Calculated properties

* Cu3Ge4NaO12 (Im-3), (110) facet, slab: large: RPBE adsorption energy of OOH calculated with the RPBE functional 4.52 eV